First-principles data

compound & symmetry & system & functional & remark & principal ¹⁹F hyperfine value (smallest in size) [MHz] & principal ¹⁹F hyperfine value (middle in size) [MHz] & principal ¹⁹F hyperfine value (largest in size) [MHz] & core-polarization part of the isotropic ¹⁹F hyperfine coupling [MHz] \\
\hline
alpha-aluminium oxide & R$\bar{3}$c, rhombohedral & F$_{O}$–Cl$_{O}$, charge -1, spin 1/2, about C1 symmetry, nucleus: F with 3 Al at 1.80 to 2.03 Å and 1 O at 2.06 Å, part of the defect, 1.8 Å from the atom with the most spin & HSE & this charge is never the stable one; in a test radical the isotropic part was over 25% off the all-electron value & -40.8 & -55.9 & 121 & -36.9 \\
monoclinic zirconium oxide & - & F$_{O}$–F$_{O}$, charge +1, spin 1/2, on the O site with 3 Zr at a mean 2.09 Å and the O site with 3 Zr at a mean 2.09 Å, about C1 symmetry, nucleus: F with 3 Zr at 2.20 to 2.29 Å and 1 O at 2.49 Å, part of the defect, 2.21 Å from the atom with the most spin & HSE & in a test radical the isotropic part was over 25% off the all-electron value & -11.3 & -11.9 & 13.6 & -3.17 \\